Simulation summary

Task: estimate the HSE06 result for tetragonal TiNb2Si2 [P4/mbm] (remark: doubtful: it includes the strain energy of another functional's geometry).
Answer: formation energy per atom -0.89 eV per atom

Q: What does HSE06 give for rhombohedral Zn4SiGe3O12 [R3]?
A: The formation energy per atom is -1.71 eV per atom.

Task: estimate the r²SCAN result for orthorhombic NbWB [Cmcm].
Answer: formation energy per atom -0.55 eV per atom

Task: estimate the OFR2 result for tetragonal In4Sc2Ag5Pd [I4mm] (remark: doubtful: it includes the strain energy of another functional's geometry).
Answer: formation energy per atom -0.23 eV per atom